Calculated properties

crystal & space group & functional & remark & mixing enthalpy with respect to Cmc21 Ga$_{3}$P$_{2}$N and Cmc21 Ga$_{3}$As$_{2}$N [meV per atom] \\
\hline
Ga$_{6}$AsP$_{3}$N$_{2}$ & P1, No. 1 & PBE0 & doubtful: it includes the strain energy of another functional's geometry & 2.897 \\